Formula	Symmetry	Functional	Remark	Result
K2PmYS4	P2/m	r2SCAN+rVV10	4f levels left out	calculated minimum direct band gap 2.58 eV
Zr(C2O4)(OH)2	C2/c, no. 15	r2SCAN	-	energy above hull (E_hull) 15 meV per atom; crystal binding energy relative to isolated atoms 5.72 eV atom⁻¹; density 3.16 g/cm³
Sr2CuO2F2	I4/mmm, no. 139	r2SCAN	-	in-plane (ab) hole effective mass 0.35 mₑ
Na2CaVCl6	R3, no. 146	r2SCAN+U	-	net spin moment 0.30 μB per atom
Ba20Ga5Rh7O44	Pm, no. 6	r2SCAN	-	Rh 4d PDOS per atom integrated over occupied states 6.8; normalized first moment of the occupied Rh 4d projected density of states about EF -4.17 eV; O 2p PDOS per atom integrated over occupied states 5.1; normalized first moment of the occupied O 2p projected density of states about EF -2.74 eV
ScRuGa5	P4/mmm, no. 123	r2SCAN	-	reflectance at 450 nm 49 %; reflectance at 550 nm 50 %; reflectance at 633 nm 52 %; reflectance at 650 nm 53 %
Hf6PtZn5	Immm, no. 71	r2SCAN	-	minimum Hf–Zn interatomic distance 2.81 angstrom; minimum Hf–Pt interatomic distance 2.85 angstrom
CsCaP3O9	Pnma, no. 62	r2SCAN	-	minimum P–O interatomic distance 1.47 angstrom; minimum Ca–O interatomic distance 2.28 angstrom; minimum Cs–O interatomic distance 3.16 angstrom